DFT results

Formula	Symmetry	Case	Theory	Remark	Result
Ga<sub>2</sub>PSb	Cm, no. 8	-	PBEsol	-	volume 24.0 Å³/atom
InVO4	Cmcm	Zn substituting for V, 1 in 6	SOGGA	doubtful: it includes the strain energy of another functional's geometry	substitution energy 10.00 eV